Simulation summary

hydroxylated monoclinic HfO2(-111), with 2.3 terminal OH and 2.3 bridging OH per nm², band of the O-H stretch of OH bonded to Mo (one mode per cell) at the reacting site after the step O-MoO2Cl* + H2O → O-MoO2(OH)* + HCl (earlier: MoO2Cl2 binds at O-H and loses Cl as HCl), 1.3 nm² cell | PBEsol (remark: not checked against measurements; the product may have lower forms) | absolute IR intensity A per cell (E-field perpendicular to the surface): 120 km/mol
Σ = 5 (210) symmetric tilt boundary about [001] in fcc copper decorated with substitutional tungsten, GB coverage: 1 W/(0.14 nm²), loading: tension along the GB normal, T: 0 K, lateral lattice: fixed, bicrystal: 30 sites, min. width: 3.6 Å, GB spacing: 12 Å, strain reference: clean bicrystal length | r2SCAN (remark: not fully relaxed) | largest inscribed sphere radius at 27% strain, with atoms treated as points: 2.9 Å | largest in-plane relative displacement of adjacent atoms at 27% strain: 0.1 Å
Ga on Al's site near the interface of amorphous Al2O3 on amorphous InGaZn4O7, 0.0 Å into the amorphous InGaZn4O7 from interface 2, at a site bonded to 4 O | r2SCAN (remark: one site in one model; shallow levels aren't counted) | q for E_VBM ≤ EF ≤ E_CBM in a-InGaZn4O7: 0.00 e
pristine Mo(110), Hf atom (bonded to 3 N and C, and to 3 Mo of the surface) of intact adsorbed HfCp(NMe2)3, θ = 0.89 nm⁻² | RPBE ΔSCF on r2SCAN+rVV10 geometries (remark: not checked against measurements; partly dissociated, with a bond stretched by over 18%; less sure for a transition metal in a compound) | core-level Hf 4f7/2 binding-energy shift (relative to Hf bonded to 3 N and 5 C in gaseous HfCp(NMe2)3, after adding the adsorbate-free surface's work function): -0.79 eV